Computed values

| crystal | system | functional | remark | ε(+2/0) − E_VBM, a-HfO₂ [eV] | ε(0/-1) − E_VBM, a-HfO₂ [eV] |
|---|---|---|---|---|---|
| an O vacancy with added N near the interface of amorphous HfO2 on amorphous SiO2 (model 2) | 1.0 Å into the amorphous HfO2 from interface 1 | r²SCAN | one site in one model; the same calculation in HSE06 missed its lab check | 1.09 | 1.25 |